Computed values

## Ag2GaS4Zn (space group I-4)
r2SCAN meta-GGA results
average Bader charge of Ag: 0.49 e
average Bader charge of Zn: 0.96 e
average Bader charge of Ga: 1.32 e
average Bader charge of S: -0.81 e

## CaCuSn (space group P-6m2)
r2SCAN meta-GGA results
⟨V_Bader⟩(Ca): 14.2 Å3
⟨V_Bader⟩(Cu): 21.5 Å3
⟨V_Bader⟩(Sn): 32.3 Å3

## Er2Ni3Si5 (space group Ibam)
r2SCAN meta-GGA results
average Bader charge of Er: 1.61 e
average Bader charge of Ni: -0.86 e
average Bader charge of Si: -0.13 e

## pharmacolite (CaHAsO4·2H2O)
r²SCAN+rVV10 results
band gap pressure coefficient: 46.1 meV/GPa
calculated hydrostatic deformation potential of the gap (dE_g/dlnV): -2.31 eV
calculated logarithmic volume derivative of the minimum direct bandgap: -2.49 eV
incompressibility K: 50.2 GPa

## Ag3IrLa4 (space group P4/mmm)
r2SCAN meta-GGA results
ε′(633 nm): 1.7
imaginary part of the dielectric constant at a wavelength of 633 nm: 12

## MoPd2Rh (space group R3m)
r2SCAN meta-GGA results
formation energy per atom: -0.06 eV/atom

## AtO3Tl (space group R3m)
r²SCAN shifted to the HSE06 gap results
calculated E_onset − E_g: 0.02 eV
photon energy at which the direct absorption coefficient reaches 10 μm⁻¹: 3.12 eV
direct-transition absorption coefficient α(589 nm): 0.00 per μm
limiting efficiency of a 0.5-micrometre-thick solar cell based on the direct absorption spectrum: 12.6 %

## AsCZr3 (space group Cmcm)
r2SCAN meta-GGA results
first-neighbor distance r(Zr–C): 2.30 Å
first-neighbor distance r(Zr–As): 2.74 Å